At the r2SCAN+rVV10 level, a free-standing Hf0.5Zr0.5O2 slab (parent phase: polar orthorhombic Pca21, orientation: (001), cation layers: 6) (polar axis c, Hf and Zr in alternate planes, with 1 × (O²⁻ added on the positive face and O²⁻ taken off on the negative face) per 26 Å² cell, faces named by its polarization as cut) (remark: not checked against measurements; the film left that phase as it relaxed, and what it became depends on the search) shows a mean bond length of oxygen with 2 cation neighbours on the positively polarised face of 2.03 angstrom, a mean Bader partial charge on oxygen atoms bridging 2 cations at the face toward which the polarization points of -1.28 e, a mean bond length of oxygen with 3 cation neighbours on the positively polarised face of 2.05 angstrom, a mean Bader partial charge on oxygen atoms bridging 3 cations at the face toward which the polarization points of -1.27 e, a mean bond length of oxygen with 4 cation neighbours on the positively polarised face of 2.24 angstrom and a mean Bader partial charge on oxygen atoms bridging 4 cations at the face toward which the polarization points of -1.37 e. At the r2SCAN+rVV10 level, wurtzite-type GaN with antimony substituted on 8.33% of the cation sites (fully relaxed Ga44Sb4N48 supercell, one special quasi-random structure) (remark: not checked against measurements) shows an ε_⊥(0) relative to c at fixed strain of 12.31 and a static k value along c at fixed strain of 13.76. According to r2SCAN meta-GGA, an O atom (bonded to 3 In; 3.58 Å from the defect) at interstitial H (charge -1; as H on metal; nearest metals In at 1.7 Å, In at 2.0 Å, In at 3.0 Å, In at 3.1 Å and In at 3.1 Å) in amorphous In2O3 (remark: not checked against measurements; a learned potential made the glass; usually not the lowest form at this charge; includes a lasting rearrangement of the glass; without the cell's charged background, about 0.2 eV higher per unit of positive charge; with the core hole its sign may differ) has an O 1s XPS binding energy shift (initial-state approximation) referenced to the mean of all O sites in the defect-free film of 0.12 eV and an initial-state contribution to the O 1s binding energy shift, referenced to the same atom with no defect present of 0.14 eV. According to DD-PBE0 on r2SCAN geometries, an extra Ru atom in amorphous silicon oxycarbide with 9% C and no H (mean over cells' lowest sites) (remark: not checked against measurements; the glass is a bond-switching model; this method may prefer other sites) has a (+3/+2) triple donor level above the valence band of 0.93 eV, a (+2/+1) double donor level above the valence band of 2.53 eV and a (+1/0) donor level above the valence band of 3.60 eV. At the PBEsol + Boltzmann transport level, Si-terminated fluorite-type CoSi2(111) with one F adatom per surface cell (surface termination: first layer 0.77 Å above second layer ((Co)), surface unit cell area 147 Å²) (remark: the same calculation in r2SCAN missed its lab check on pure metals) shows a degree of diffuse electron scattering, 1 - p (0 when purely specular) of 0.436, a resistivity increase due to surface scattering times film thickness, per surface, for thick films of 8.10 μΩ cm nm, a diffuse scattering cross section per defect of 14.9 Å² and a rise in ρd above the clean-surface value, normalised to one defect per nm² of 2.76 μΩ cm nm. According to DFT (PBEsol), the band of the antisymmetric C-H stretch of CH2 bonded to C and N (one mode per cell) at the reacting site after the step Si-H* + Hf(NEtMe)4 → Si-Hf(NEtMe)3* + HNEtMe on Si(100)-(2×1), with one H on each dimer atom (1.2 nm² cell) (remark: not checked against measurements; the product may have lower forms) has an infrared intensity per cell for polarization perpendicular to the surface of 4.2 km/mol. At the r2SCAN meta-GGA level, an O atom (neighbours Zn at 1.95 Å (which has 4 O), In at 2.04 Å (5 O), In at 2.05 Å (4 O); 5.42 Å from the defect) at an O vacancy holding one H (charge 0; as H on metal; the missing O was bonded to 1 In and 2 Zn; nearest metals Zn at 1.8 Å, Zn at 2.0 Å, In at 2.1 Å, In at 3.2 Å and Zn at 3.3 Å) in indium zinc oxide (amorphous, 1 In per 2 Zn) (remark: a learned potential made the glass; it may ionize in a larger cell; this form is never the stable one in HSE06) shows a N_s↑ − N_s↓ in the atom's PAW sphere of 0.007 electrons and a spin-up minus spin-down p occupancy of the atom's PAW sphere of 0.053 electrons. At the r2SCAN+rVV10 level, the reaction Si-O + NH3 → Si-NH2 + H-O of one molecule with one Si-O bond in amorphous MgSiO3 network (at one 1.62 Å bond picked as typical, with the attacked Si bonded to 4 O, and the leaving O to 1 Si and 3 Mg at angles of 80°, 128° and 139° to the bond, with the molecule beside it, before it reacts) (remark: a learned potential made the glass; other bonds change too) shows a q_Bader(attacked Si) of 3.22 e, an AIM charge on the departing oxygen atom of -1.65 e, a QTAIM charge of the molecule's N atom of -1.37 e and a QTAIM charge of the transferred H atom of 0.45 e. At the rev-vdW-DF2 level, EtCpH adsorbed on Mo(110) (EtCpH: 1-ethylcyclopentadiene) (remark: this method missed its lab check) shows an adsorption energy (negative values indicate binding) of -2.60 eV and a formation energy referenced to gas-phase CH4 and H2 of 4.50 eV. At the r2SCAN+rVV10 level, one Kr atom in amorphous SiO2 network (bottleneck of one cell, ring = 9 Si + 9 O, d(bottleneck center–nearest atom) = 2.18 Å in the unperturbed host, guest–host d_min = 2.70 Å for Kr···O) (remark: a learned potential made the glass) shows a hopping distance for the barrier crossing of 6.2 angstrom, a maximum net host-atom displacement Δr_max for the jump of 0.6 angstrom, a hopping barrier for that one jump from its shallower minimum, using coarser settings of 1.51 eV and a migration energy E_m for that individual jump from its deeper side, computed with coarser settings of 2.01 eV. At the RPBE//rev-vdW-DF2 level, PH3/Rh(111) (remark: the same calculation in rev-vdW-DF2 missed its lab check on binding energies) shows a ΔG_ads (harmonic approximation, 200 °C, 10 Pa) of 0.02 eV, a ΔG_ads (harmonic approximation, 300 °C, 10 Pa) of 0.24 eV and a ΔG_ads (harmonic approximation, 400 °C, 10 Pa) of 0.46 eV. According to ωB97X-D3(BJ), gaseous Ni(EtCp)(OH)⁺ (doublet, cation of: (ethylcyclopentadienyl)(hydroxo)nickel) has a net atomic charge of nickel in the Hirshfeld scheme of 0.41 e, a Hirshfeld charge of the ethylcyclopentadienyl group of 0.69 e, an OH group charge (Hirshfeld) of -0.11 e, a Ni Hirshfeld spin population of 1.08, a Hirshfeld spin population on the ethylcyclopentadienyl ligand of -0.33 and a spin population (Hirshfeld) of the hydroxido ligand of 0.25. According to HSE06 hybrid DFT, a Mo-on-Hf substitution in baddeleyite-type HfO2 (charge +1, spin 1/2, about C1 symmetry, nucleus: Mo with 7 O at 1.89 to 2.26 Å, part of the defect and with the most spin) (remark: transition-metal guests' couplings missed their lab check; the orbital term is left out, and may be large) has an isotropic ⁹⁵Mo hyperfine coupling a of 86.8 MHz and an axial ⁹⁵Mo hyperfine coupling b (A∥ = a + 2b) of -36.0 MHz. According to r2SCAN meta-GGA, an O atom (bonded to 1 In, 1 Ga and 1 Zn; to 2 In, 1 Ga and 1 Zn without the defect; 2.78 Å from the defect) at interstitial H (charge -1; as a hydroxyl; nearest metals Zn at 2.4 Å, In at 2.5 Å, Zn at 2.5 Å, Zn at 2.9 Å and Ga at 3.1 Å) in amorphous InGaZnO4 of low density (4.75 g/cm³) (remark: such values missed their lab check; a learned potential made the glass; metals trap two of the electrons, and in HSE06 such forms are almost never as stable as charge +1) has an electric quadrupole coupling constant C_Q of the O-17 nucleus of -5.29 MHz and an electric-field-gradient (EFG) asymmetry η of 0.68. According to RPBE + dilute-defect thermodynamics with r2SCAN vibrations, Y substituting for Al and paired with an Al self-interstitial in hexagonal Al3Y [P6_3/mmc] (most stable of the geometries considered) (remark: not checked against measurements) has a log₁₀ of the thermal-equilibrium defect concentration per lattice site at 400 °C at exact stoichiometry of -32.0, a log10 of the equilibrium defect concentration per lattice site at 400 °C with 0.2 at.% excess Al of -37.7 and a log10 of the equilibrium defect concentration per lattice site at 400 °C with 0.2 at.% excess Y of -21.4. At the scalar-relativistic MP2 level, an isolated He⁰–Pb⁰ atom pair (pair energy minus the sum of the isolated-atom energies, lowest state found) (remark: not checked against measurements) shows a pair interaction energy at an interatomic distance of 0.35 Å of 764.0 eV, a pair interaction energy at an interatomic distance of 0.4 Å of 542.0 eV, a pair interaction energy at an interatomic distance of 0.45 Å of 393.0 eV and a pair interaction energy at an interatomic distance of 0.5 Å of 291.1 eV.